Q: What does DFT-r2SCAN give for tetragonal La3Cu2 (I4/mmm, tetragonal)?
A: The E_form is -0.1 eV per atom.

Task: estimate the DFT-r2SCAN result for hexagonal Lu2NS (P63/mmc, hexagonal).
Answer: magnetic moment 0.0 μ_B/atom

Task: estimate the r2SCAN, from the optical spectrum result for K2NiF4-type Ba2RuO4 (I4/mmm, tetragonal).
Answer: plasma frequency of the conduction electrons 1.23 eV

Task: estimate the DFT-r2SCAN result for the (100) face of tetragonal ScHf2Sb (I-4, tetragonal).
Answer: vacuum work function 3.4 eV

Q: What does DFT-r2SCAN give for the (31-2) face of monoclinic Sr2OsTaO6 (C2/m, monoclinic)?
A: The surface energy is 1.4 J/m2.

Q: What does rev-vdW-DF2 give for tetragonal antimony oxysulfide (P4/nmm, tetragonal)?
A: The E_form is -0.6 eV per atom.

Task: estimate the DFT-r2SCAN result for Al5C3N (P63/mmc).
Answer: magnetic moment 0.0 μ_B/atom

Q: What does DFT-r2SCAN give for MAX-phase Ti2GeC?
A: The r2SCAN resistivity of a square wire of width 8 nm at 300 K is 27.9 μΩ·cm.